DFT results

| crystal | case | functional | remark | energy of dissociation at 0 K [eV] |
|---|---|---|---|---|
| gas-phase dissociation HfCp(OH)⁺ → HfCp⁺ + OH | - | ωB97M-V//ωB97X-D3(BJ) | not checked against measurements; a ground state's spin is unsure; spin-contaminated | 5.62 |
| removal of one neutral NH$_{3}$ fragment from the free SnCl$_{4}$(NH$_{3}$)⁻ ion to leave SnCl$_{4}$⁻ | - | ωB97M-V//ωB97X-D3(BJ) | not checked against measurements | 0.28 |
| the gas-phase dissociation Pt(CO)2(PF3)⁺ → Pt(CO)(PF3) + CO⁺ | - | ωB97M-V//ωB97X-D3(BJ) | not checked against measurements | 7.00 |
| removal of one neutral SH fragment from the free Sb(SH)$_{3}$⁻ ion to leave Sb(SH)$_{2}$⁻ | - | ωB97M-V//ωB97X-D3(BJ) | not checked against measurements | 1.80 |
| gas-phase dissociation MeCH=NH⁺ → CH3CNH⁺ + H | parent molecule: ethanimine | ωB97M-V//ωB97X-D3(BJ) | not checked against measurements | 0.82 |
| gas-phase dissociation AlMe2(acac)⁺ → AlMe(acac)⁺ + CH3 | acac: acetylacetonato | ωB97M-V//ωB97X-D3(BJ) | not checked against measurements | 0.58 |
| gas-phase dissociation GeF4(NMe3)⁺ (in loosely held pieces) → GeF3(NMe3)⁺ + F | - | ωB97M-V//ωB97X-D3(BJ) | not checked against measurements | 3.03 |
| the gas-phase dissociation TeCl(NHMe)⁺ → TeCl⁺ + NHMe | - | ωB97M-V//ωB97X-D3(BJ) | not checked against measurements | 2.90 |
| gas-phase dissociation SiMe(SH)⁻ → Si(SH) + CH3⁻ | - | ωB97M-V//ωB97X-D3(BJ) | not checked against measurements | 3.54 |
| gas-phase dissociation PCl2(OtBu)⁻ → PCl(OtBu)⁻ + Cl | - | ωB97M-V//ωB97X-D3(BJ) | not checked against measurements | 3.33 |
| the gas-phase dissociation RuCl2(CO)2⁻ → RuCl(CO)2 + Cl⁻ | - | ωB97M-V//ωB97X-D3(BJ) | not checked against measurements | 2.47 |
| gas-phase dissociation WCpH2⁻ → WH2⁻ + Cp | - | ωB97M-V//ωB97X-D3(BJ) | not checked against measurements | 4.41 |